First-principles data

formula, space group, functional, result
Rb2LaGaO4, "I-4, #82", r2SCAN shifted to the HSE06 gap, refractive index at 589 nm (E ⊥ c) 1.78; refractive index n in the crystallographic c direction at λ = 589 nm 1.75
TaVCo2Ge2, "Pm, #6", r2SCAN shifted to the HSE06 gap, index of refraction at 589 nm almost perpendicular to the ab-plane 5.75; 589 nm refractive index along an indicatrix axis inclined at 7° to a 5.92; refractive index n along [010] at λ = 589 nm 5.97
Cs3BaMg2F9, "P-3m1, #164", r2SCAN shifted to the HSE06 gap, refractive index at 589 nm (E ⊥ c) 1.53; refractive index n in the crystallographic c direction at λ = 589 nm 1.54
Sr3Cu2Fe2O5S2, "I4/mmm, #139", r2SCAN shifted to the HSE06 gap, refractive index at 589 nm (E ⊥ c) 2.50; refractive index n in the crystallographic c direction at λ = 589 nm 2.44
RbBrCl4, "P-1, #2", r2SCAN+rVV10 shifted to the HSE06 gap, 589 nm refractive index along an indicatrix axis inclined at 52° to a 1.58; 589 nm refractive index for polarization 37° off the c-axis 2.31; index of refraction at 24° to the b-axis for a wavelength of 589 nm 2.58
terbium formate (Tb(HCO2)3), "R3m, #160", r2SCAN shifted to the HSE06 gap, refractive index at 589 nm (E ⊥ c) 1.74; refractive index n in the crystallographic c direction at λ = 589 nm 1.71
LiMnRuO6, "C2, #5", r2SCAN shifted to the HSE06 gap, index of refraction at 589 nm almost perpendicular to the ab-plane 2.82; 589 nm refractive index along an indicatrix axis inclined at 43° to a 3.63; index of refraction at 43° to the b-axis for a wavelength of 589 nm 4.22
Ba2GaMoO6, "I4/mmm, #139", r2SCAN+U shifted to the HSE06 gap, refractive index at 589 nm (E ⊥ c) 2.30; refractive index n in the crystallographic c direction at λ = 589 nm 2.41